Computed values

crystal, space group, case, measured, method, result
Sr2HfPtO6, Fm-3m, -, -, HSE06 hybrid DFT, lattice parameter a 8.028 Å; ρ 8.278 g/cc; average distance from each atom to its closest neighbor 2.159 Å; minimum distance from O to its nearest neighbors 1.984 Å; first-shell O bond distance (max.) 2.030 Å
CuAg₃Zn₂Si₂S₈, #1, -1% [010] uniaxial strain, -, r2SCAN meta-GGA, lattice parameter a 6.381 Å; cell length b 6.774 Å; lattice parameter c 7.380 Å; ρ 4.324 g/cc; average distance from each atom to its closest neighbor 2.234 Å; minimum distance from S to its nearest neighbors 2.109 Å
Co, Fm-3m, -, "a = 3.561 Å (cubic), density 8.8 g/cm³ (fcc, 298 K)", DFT (PBEsol), lattice parameter a 3.463 Å; ρ 9.425 g/cc; average distance from each atom to its closest neighbor 2.449 Å
Ta₂NbN₃, #174, -, -, r2SCAN meta-GGA, lattice parameter a 5.215 Å; lattice parameter c 2.915 Å; ρ 12.02 g/cc; average distance from each atom to its closest neighbor 2.081 Å